Calculated properties

gas-phase dissociation AlBr3(SMe2) → AlBr2(SMe2) + Br
functional: CCSD(T)//ωB97X-D3(BJ)
remark: not checked against measurements
bond dissociation energy at 0 K: 4.48 eV

the gas-phase dissociation Rh(acac)(chd) → Rh(acac) + chd, acac: acetylacetonato, chd: 1,3-cyclohexadiene
functional: B2GP-PLYP-D3(BJ)//ωB97X-D3(BJ)
remark: not checked against measurements; a ground state's spin is unsure
bond dissociation energy at 0 K: 3.69 eV

the gas-phase dissociation Zr(NH2)2(NMe2) → Zr(NH2)2 + NMe2
functional: r²SCAN-D4//ωB97X-D3(BJ)
remark: not checked against measurements; a ground state's spin is unsure
bond dissociation energy at 0 K: 3.89 eV

SiCl2(NiPr2) → SiCl2 + NiPr2 (gas phase)
functional: PBE0-D3(BJ)//ωB97X-D3(BJ)
remark: not checked against measurements
bond dissociation energy at 0 K: 2.25 eV

the gas-phase dissociation SiH2ClI → SiHClI + H
functional: r²SCAN-D4//ωB97X-D3(BJ)
remark: not checked against measurements
bond dissociation energy at 0 K: 3.57 eV

gas-phase dissociation GeMe(NH2) → GeMe + NH2
functional: PBE0-D3(BJ)//ωB97X-D3(BJ)
remark: not checked against measurements
bond dissociation energy at 0 K: 3.69 eV

the gas-phase dissociation ReI4 → ReI3 + I
functional: B2GP-PLYP-D3(BJ)//ωB97X-D3(BJ)
remark: not checked against measurements
bond dissociation energy at 0 K: 2.55 eV

the gas-phase dissociation GeF3Br → GeF3 + Br
functional: ωB97M-V//ωB97X-D3(BJ)
remark: not checked against measurements
bond dissociation energy at 0 K: 3.29 eV

cleavage of the NbF2–Cl bond in gas-phase NbF2Cl
functional: ωB97M-V//ωB97X-D3(BJ)
remark: not checked against measurements
bond dissociation energy at 0 K: 4.43 eV

gas-phase dissociation Se(OH)(OEt) → Se(OEt) + OH
functional: CCSD(T)//ωB97X-D3(BJ)
remark: not checked against measurements
bond dissociation energy at 0 K: 2.90 eV

cleavage of the Rh(CO)3–F bond in gas-phase RhF(CO)3
functional: r²SCAN-D4//ωB97X-D3(BJ)
remark: not checked against measurements
bond dissociation energy at 0 K: 4.31 eV

gas-phase dissociation AsH(NHMe)2 → As(NHMe)2 + H
functional: r²SCAN-D4//ωB97X-D3(BJ)
remark: not checked against measurements
bond dissociation energy at 0 K: 2.82 eV

gas-phase dissociation MoCp(OMe) → Mo(OMe) + Cp
functional: r²SCAN-D4//ωB97X-D3(BJ)
remark: not checked against measurements
bond dissociation energy at 0 K: 3.87 eV

cleavage of the TiCl2(NC4H8)–Cl bond in gas-phase TiCl3(NC4H8), ligand: pyrrolidino
functional: B2GP-PLYP-D3(BJ)//ωB97X-D3(BJ)
remark: not checked against measurements
bond dissociation energy at 0 K: 4.39 eV

the gas-phase dissociation As(iPr)Cl2 → AsCl2 + iPr
functional: B2GP-PLYP-D3(BJ)//ωB97X-D3(BJ)
remark: not checked against measurements
bond dissociation energy at 0 K: 2.50 eV

the gas-phase dissociation AsF2Cl → AsF2 + Cl
functional: r²SCAN-D4//ωB97X-D3(BJ)
remark: not checked against measurements
bond dissociation energy at 0 K: 3.53 eV

gas-phase dissociation GaPhCl2 → GaPhCl + Cl
functional: B2GP-PLYP-D3(BJ)//ωB97X-D3(BJ)
remark: not checked against measurements
bond dissociation energy at 0 K: 4.40 eV

cleavage of the YCl2(C2H4)–Cl bond in gas-phase YCl3(C2H4)
functional: B2GP-PLYP-D3(BJ)//ωB97X-D3(BJ)
remark: not checked against measurements
bond dissociation energy at 0 K: 4.87 eV

cleavage of the PbI2–I bond in gas-phase PbI3
functional: ωB97M-V//ωB97X-D3(BJ)
remark: not checked against measurements
bond dissociation energy at 0 K: 0.51 eV

cleavage of the TiHCl–Cl bond in gas-phase TiHCl2
functional: B2GP-PLYP-D3(BJ)//ωB97X-D3(BJ)
remark: not checked against measurements
bond dissociation energy at 0 K: 4.66 eV

gas-phase dissociation TeH(tBu) → Te(tBu) + H
functional: B2GP-PLYP-D3(BJ)//ωB97X-D3(BJ)
remark: not checked against measurements
bond dissociation energy at 0 K: 2.64 eV

gas-phase dissociation BMe2I → BMeI + CH3
functional: PBE0-D3(BJ)//ωB97X-D3(BJ)
remark: not checked against measurements
bond dissociation energy at 0 K: 4.33 eV

cleavage of the NCl2–Cl bond in gas-phase NCl3
functional: CCSD(T)//ωB97X-D3(BJ)
remark: not checked against measurements
bond dissociation energy at 0 K: 1.45 eV

the gas-phase dissociation AlHFCl → AlHF + Cl
functional: CCSD(T)//ωB97X-D3(BJ)
remark: not checked against measurements
bond dissociation energy at 0 K: 5.10 eV